amorphous 2:1:3 indium-gallium-zinc oxide, O atom (bonded to 3 In and 1 Zn; 2.78 Å from the defect) at an O vacancy (charge 0; the missing O was bonded to 2 In and 2 Zn; nearest metals In at 1.3 Å, Zn at 2.1 Å, In at 2.4 Å, Zn at 3.1 Å and Zn at 3.1 Å) by r²SCAN (remark: not checked against measurements; a learned potential made the glass; with the core hole its sign may differ) → O 1s binding energy shift without final-state effects, relative to the O average in the defect-free film -0.02 eV, defect-induced initial-state shift in the O 1s binding energy of the same atom 0.14 eV
step HI* → H* + I* on the Si-terminated TaSi₂(101̄2) surface with a Si precoverage of 7.9 nm⁻², cell cross-section 1.53 nm^2 by harmonic transition-state theory on rev-vdW-DF2 (remark: this method missed its lab check on clean surfaces' barriers) → log₁₀ of the forward rate constant k_f (s⁻¹) at 200 °C 11.4, log₁₀ of the forward rate constant k_f (s⁻¹) at 300 °C 11.5, log₁₀ of the forward rate constant k_f (s⁻¹) at 400 °C 11.5, reactive sticking coefficient at 300 °C (log10) -0.3